DFT results

Task: estimate the PBEsol result for Al1 Ga4 P2 Sb3 in R3m.
Answer: DOS near EF (about ±0.2 eV) 0.030 states/eV per atom